DFT results

When wurtzite AlN co-doped with Zn (16.7% of cation sites) and Hf (16.7% of cation sites) ((0001)-oriented film at 0% biaxial strain, single Al<sub>32</sub>Zn<sub>8</sub>Hf<sub>8</sub>N<sub>48</sub> special quasirandom structure) is calculated with r2SCAN+rVV10, the volume per cation site is 22.60 Å3, the lattice parameter ratio c/a is 1.573, the average internal structural parameter u is 0.3868 and the mean in-plane stress (tensile positive) is 0.0 GPa.
We ran HSE06+rVV10 on r2SCAN+rVV10 geometries on single Ir atom on suspended 1H-MoS<sub>2</sub> monolayer with three S-column vacancies surrounding a single ring (remark: not checked against measurements; may not be converged; leaving the opening costs more) and found that its through-sheet diffusion barrier from where the atom lands is 0.54 eV and its activation energy for penetration of the sheet from its lowest-energy site is 0.62 eV.